Calculated properties

| Formula | Symmetry | Case | Theory | Remark | Result |
|---|---|---|---|---|---|
| sinoite (disilicon dinitride oxide) | - | complex formed by H at an interstitial site and an O monovacancy (H_{i}–V_{O}), charge -2, spin 1/2, about C1 symmetry, nucleus: Si with 1 O at 1.64 Å and 3 N at 1.70 to 1.74 Å, 4.66 Å from the atom with the most spin | PBEsol on HSE06 geometries | - | spin density integrated over the atom's Voronoi cell 0.016 electrons |
| diamond cubic Si | Fd-3m | interstitial Ru, charge +1, spin 1/2, about D2d symmetry, nucleus: Si with 4 Si at 2.33 to 2.36 Å, 4.8 Å from the atom with the most spin, mean of 4 alike | DD-PBE0 on HSE06 geometries | - | spin density integrated over the atom's Voronoi cell 0.002 electrons |
| monoclinic hafnia | P2_1/c | Ta at an interstitial site (Ta_{i}), charge -2, spin 1/2, about C1 symmetry, nucleus: Hf with 7 O at 2.11 to 2.27 Å, 3.23 Å from the atom with the most spin | DD-PBE0 on HSE06 geometries | this charge is never the stable one | spin density integrated over the atom's Voronoi cell 0.092 electrons |
| α-quartz silicon dioxide | - | C substitutional on O (CO), charge +1, spin 1/2, about C1 symmetry, nucleus: Si with 3 O at 1.61 to 1.64 Å and 1 C at 1.85 Å, 1.85 Å from the atom with the most spin | HSE06 hybrid DFT | this charge is never the stable one | spin density integrated over the atom's Voronoi cell 0.026 electrons; site-projected net spin of s character (PAW sphere) -0.004 electrons; PAW-sphere p spin population of the atom -0.002 electrons; d-orbital spin population in the atom's PAW sphere 0.009 electrons |
| zinc-blende SiGe | F-43m | interstitial H next to interstitial O, an ordered alloy, charge 0, spin 1/2, about Cs symmetry, nucleus: Si with 4 Ge at 2.38 to 2.40 Å, 2.38 Å from the atom with the most spin | HSE06 hybrid DFT | this charge is never the stable one | spin density integrated over the atom's Voronoi cell 0.059 electrons; site-projected net spin of s character (PAW sphere) 0.003 electrons; PAW-sphere p spin population of the atom 0.010 electrons; d-orbital spin population in the atom's PAW sphere 0.005 electrons |
| β-silicon nitride | P6_3/m | complex formed by an O substitutional on N and a C substitutional on Si (ON–CSi), charge -2, spin 1/2, on the N site with 3 Si at a mean 1.74 Å, about C1 symmetry, nucleus: Si with 4 N at 1.72 to 1.74 Å, 2.51 Å from the atom with the most spin | r2SCAN on HSE06 geometries | - | spin density integrated over the atom's Voronoi cell 0.007 electrons |
| 4H-silicon carbide | P6_3mc | Co substitutional on Si (CoSi), 4H polytype, charge 0, spin 1/2, on the hexagonal site of Si, about Cs symmetry, nucleus: Si with 4 C at 1.88 to 1.90 Å, 3.08 Å from the atom with the most spin, mean of 2 alike | DD-PBE0 on HSE06 geometries | may be spin-contaminated | spin density integrated over the atom's Voronoi cell 0.002 electrons |
| zinc(II) oxide | - | N at an interstitial site (N_{i}), charge +2, spin 1/2, about Cs symmetry, nucleus: O with 4 Zn at 1.93 to 1.98 Å, 4.17 Å from the atom with the most spin, mean of 2 alike | r2SCAN on HSE06 geometries | this charge is never the stable one | spin density integrated over the atom's Voronoi cell 0.004 electrons |